Simulation summary

scandium pyrogermanate (Sc2Ge2O7) [P2_1/c], (010) surface
functional: r2SCAN meta-GGA
IP: 7.72 eV

CaMgS2 [R-3m], (10-14) surface
functional: r2SCAN meta-GGA
IP: 5.29 eV

Sr2Sn [Pnma], (001) surface
functional: r2SCAN meta-GGA
IP: 2.59 eV

BaYCuTe3 [Cmcm], (130) surface
functional: r2SCAN meta-GGA
IP: 4.23 eV

ZnMn2O4 [I41/amd], (001) surface
functional: r2SCAN meta-GGA
IP: 5.38 eV

Ag2SiTe2Se [Cmc2_1], (100) surface
functional: r2SCAN+rVV10
IP: 5.24 eV

K2NiO2 [I4/mmm], (110) surface
functional: r2SCAN+U
IP: 4.74 eV

Ce3ZrO8 [P4/mmm], (102) surface
functional: r2SCAN meta-GGA
IP: 6.49 eV

silver ditungstate (Ag2W2O7) [P-1], (010) surface
functional: r2SCAN meta-GGA
IP: 7.67 eV

CuIn2AsTe2 [I-4m2], (001) surface
functional: r2SCAN+rVV10
IP: 4.89 eV

AgCdGaTe3 [C222_1], (310) surface
functional: r2SCAN+rVV10
IP: 5.33 eV

MgCr2Nb2S8 [Imm2], (110) surface
functional: r2SCAN meta-GGA
IP: 5.52 eV